Task: estimate the PBEsol result for the La-Y-Pd-Pt compound La$_4$Y$_6$PdPt$_3$ in P1, triclinic.
Answer: formation enthalpy -0.67 eV per atom

Q: What does SevenNet-l3i5 (machine-learned potential) give for BaCu$_2$GeSe$_4$ in P3$_1$21, trigonal?
A: The formation enthalpy is -0.73 eV per atom.

Task: estimate the PBEsol result for Cu$_4$HgSe$_4$Sn$_2$Te$_4$Zn in Amm2, orthorhombic.
Answer: formation enthalpy -0.21 eV per atom

Q: What does PBEsol+D3 give for In$_2$Te$_5$(I) in Cc, monoclinic (remark: doubtful: it includes the strain energy of another functional's geometry)?
A: The formation enthalpy is -0.19 eV per atom.
In experiments on In2Te5 (phase not stated), the formation enthalpy is -175.3 kJ/mol (298.15 K).

Q: What does PET-OMat-S (machine-learned potential) give for the scandium titanium silicide ScTiSi in P4/nmm, tetragonal?
A: The formation enthalpy is -0.69 eV per atom.

Task: estimate the MS0 result for BaSrPBr in R3m (remark: doubtful: it includes the strain energy of another functional's geometry).
Answer: formation enthalpy -1.78 eV per atom

Q: What does PET-OMAD-S (machine-learned potential) give for CGe$_4$Sn in Cm, monoclinic?
A: The formation enthalpy is 0.36 eV per atom.

Q: What does PBEsol give for Li$_2$Na$_2$O$_2$S$_2$Zr in C2/m, monoclinic?
A: The formation enthalpy is -1.85 eV per atom.